1. Mn8Zn5Al3 (I4/mmm, No. 139): r2SCAN largest atomic magnetic moment 3.61 μB, μ_0M_s 1.46 T, magnitude of the spin polarisation of the Fermi-level density of states 41 %, min(E_non-FM) − EFM 25 meV per magnetic atom
2. ZrMn6Sn4As2 (P6/mmm, No. 191): r2SCAN largest atomic magnetic moment 3.64 μB, μ_0M_s 0.00 T, magnitude of the spin polarisation of the Fermi-level density of states 0.0 %, min(E_non-FM) − EFM -39.6 meV per magnetic atom
3. MnSnWO6 (P42nm, No. 102): r2SCAN+U largest atomic magnetic moment 4.17 μB, μ_0M_s 0.55 T, min(E_non-FM) − EFM 3 meV per magnetic atom
4. Cu2O3 (R-3c, No. 167): r2SCAN largest atomic magnetic moment 0.83 μB, μ_0M_s 0.00 T, min(E_non-FM) − EFM -132.6 meV per magnetic atom
5. CrVCl6 (R-3, No. 148): PBE largest atomic magnetic moment 2.77 μB, μ_0M_s 0.34 T, min(E_non-FM) − EFM 18 meV per magnetic atom
6. GdBeSi (P-6m2): r2SCAN largest atomic magnetic moment 7.22 μB, μ_0M_s 1.64 T, magnitude of the spin polarisation of the Fermi-level density of states 47 %, min(E_non-FM) − EFM 21 meV per magnetic atom
7. ordered Rb0.5Na0.5FeO2 (Pc, No. 7): r2SCAN largest atomic magnetic moment 3.49 μB, μ_0M_s 0.00 T, min(E_non-FM) − EFM -456 meV per magnetic atom
8. Mn2Co3NiGe2 (I-42d): r2SCAN largest atomic magnetic moment 3.39 μB, μ_0M_s 1.36 T, magnitude of the spin polarisation of the Fermi-level density of states 100 %, min(E_non-FM) − EFM 187 meV per magnetic atom
9. spinel CdCr2O4 (Fd-3m): r2SCAN largest atomic magnetic moment 2.45 μB, μ_0M_s 0.00 T, min(E_non-FM) − EFM -2 meV per magnetic atom
10. TiCoGa (P-62m, No. 189): PBE largest atomic magnetic moment 0.28 μB, μ_0M_s 0.02 T, magnitude of the spin polarisation of the Fermi-level density of states 37 %, min(E_non-FM) − EFM 1 meV per magnetic atom
11. LaUIr2 (R-3m, No. 166): PBE largest atomic magnetic moment 1.08 μB, μ_0M_s 0.14 T, magnitude of the spin polarisation of the Fermi-level density of states 80 %, min(E_non-FM) − EFM 5 meV per magnetic atom
12. Ni2CrTiO6 (R3, No. 146): r2SCAN largest atomic magnetic moment 1.62 μB, μ_0M_s 0.24 T, min(E_non-FM) − EFM -46 meV per magnetic atom
13. Ce3PbB (Pm-3m, No. 221): r2SCAN largest atomic magnetic moment 0.82 μB, μ_0M_s 0.25 T, magnitude of the spin polarisation of the Fermi-level density of states 66 %, min(E_non-FM) − EFM 9 meV per magnetic atom
14. Fe2GeSe5 (C2): r2SCAN largest atomic magnetic moment 3.38 μB, μ_0M_s 0.00 T, min(E_non-FM) − EFM -416.8 meV per magnetic atom
15. MgMnN2 (I-42d, No. 122): r2SCAN largest atomic magnetic moment 2.28 μB, μ_0M_s 0.00 T, magnitude of the spin polarisation of the Fermi-level density of states 0.0 %, min(E_non-FM) − EFM -13.3 meV per magnetic atom
16. La3EuO4Se2 (Pm, No. 6): r2SCAN (remark: the magnetic order is undecided) largest atomic magnetic moment 6.10 μB, μ_0M_s 0.34 T, magnitude of the spin polarisation of the Fermi-level density of states 83 %, min(E_non-FM) − EFM 1 meV per magnetic atom
17. orthorhombic perovskite SmFeO3: HSE06 (remark: 4f moments left out) largest atomic magnetic moment 3.98 μB, μ_0M_s 0.00 T, min(E_non-FM) − EFM -199 meV per magnetic atom [measured: saturation magnetisation = 0.00842 T (orthoferrite, weak net moment of canted antiferromagnet)]
18. MnGa3As4 (I-42m, No. 121): PBE largest atomic magnetic moment 3.56 μB, μ_0M_s 0.25 T, magnitude of the spin polarisation of the Fermi-level density of states 100 %, min(E_non-FM) − EFM 44 meV per magnetic atom
19. Tl2WF6 (I4/mmm, No. 139): r2SCAN+rVV10 (remark: the magnetic order is undecided) largest atomic magnetic moment 0.88 μB, μ_0M_s 0.15 T, min(E_non-FM) − EFM 0.0 meV per magnetic atom
20. NaCr5Se8 (C2/m, No. 12): r2SCAN largest atomic magnetic moment 2.96 μB, μ_0M_s 0.58 T, min(E_non-FM) − EFM 9 meV per magnetic atom
21. La2CuRuO6 (P21/m): r2SCAN (remark: the magnetic order is undecided) largest atomic magnetic moment 1.10 μB, μ_0M_s 0.00 T
22. Ca5Mn4O10 (C2, No. 5): r2SCAN+U largest atomic magnetic moment 4.20 μB, μ_0M_s 0.00 T, min(E_non-FM) − EFM -6 meV per magnetic atom
23. Eu8Cl15F (Pm, No. 6): r2SCAN+rVV10 largest atomic magnetic moment 6.87 μB, μ_0M_s 1.14 T, min(E_non-FM) − EFM 1 meV per magnetic atom
24. LiNiMnO4 (P-1, No. 2): r2SCAN+U largest atomic magnetic moment 2.58 μB, μ_0M_s 0.00 T, min(E_non-FM) − EFM -27 meV per magnetic atom